Simulation summary

crystal; space group; method; refractive index at long wavelengths; electronic permittivity; refractive index at 589 nm; birefringence at long wavelengths; birefringence at 589 nm; Abbe number
NaIn(TeO3)2; Pbca; r2SCAN shifted to the HSE06 gap; 1.97; 3.87; 2.02; 0.018; 0.021; 25